Within TASK, substitutional zinc (Zn_Si) near the interface in an amorphous SiO₂-on-InGaZnO₄ stack, both layers amorphous (z = 1.0 Å into a-SiO₂ (z = 0 at interface 1), bonding neighbors: 4 O) (remark: one site in one model; includes a wider rearrangement of the stack; involves a charge at which the stack's own anions bond to each other; not converged with the cell's size; the same calculation in HSE06 missed its lab check) is found to have a thermodynamic transition level ε(+2/+1) relative to the valence band maximum of amorphous InGaZnO₄ of 0.48 eV and a thermodynamic transition level ε(+1/-2) relative to the valence band maximum of amorphous InGaZnO₄ of 0.51 eV.
an O vacancy with added N near the interface of amorphous Al2O3 on amorphous InGaZnO4 (2.0 Å into the amorphous Al2O3 from interface 1) was studied in r2SCAN (remark: one site in one model; one charge is only metastable; the defect moves or rebonds away from this site; includes a wider rearrangement of the stack; an unsure charge correction; the same calculation in HSE06 missed its lab check), where its thermodynamic transition level ε(+4/+3) relative to the valence band maximum of amorphous InGaZnO₄ equals 1.63 eV.
Within TASK, substitutional carbon (C_O) near the interface in an amorphous HfO₂-on-InGaZnO₄ stack, both layers amorphous (distance from interface 2 into the amorphous InGaZnO₄: 1.0 Å) (remark: one site in one model; a metastable level in HSE06; the glass itself may hold the carrier; the same calculation in HSE06 missed its lab check) is found to have a thermodynamic transition level ε(0/-1) relative to the valence band maximum of amorphous InGaZnO₄ of 2.43 eV.